r2SCAN, at 300 K with vibrations run on Cu2HgSnTe4 (space group I-42m) finished: vibrationally corrected r²SCAN volume at room temperature = 30.59 Å³/atom
r²SCAN run on Tb3GaC(1 1 0) surface (space group Pm-3m) finished: surface energy = 1.2 J m-2
r²SCAN run on Zn2GaO2N (space group Cmc21) finished: elastic shear modulus = 63 GPa, elastic modulus = 167 GPa
phonons alone in PBEsol, with the spins held in order, at 300 K run on Co3Ni (space group Pm-3m) finished: electronic mean free path ℓ (300 K, phonon scattering only) = 67.3 nm, phonon-limited electrical resistivity at room temperature = 2.03 uOhm cm